| crystal | theory | energy change from the start [eV] |
|---|---|---|
| HfO2: monoclinic HfO2 with 1 C, 1 N and 1 H added, and 1 O removed, structure 2ca0b9 | PBEsol | -5.58 |
| MgO: MgO with 2 B, 1 C and 1 O added, and 2 Mg removed, in charge state +1, structure 4b6a49 | PBEsol | -0.66 |
| Si: silicon with 1 Ga, 1 N and 2 H added, and 1 Si removed, structure ee28ef | PBEsol | -3.12 |
| SiC: 4H-SiC with 2 Al and 1 C added, and 3 Si removed, in charge state −2, structure fa9a1e | PBEsol | 0.01 |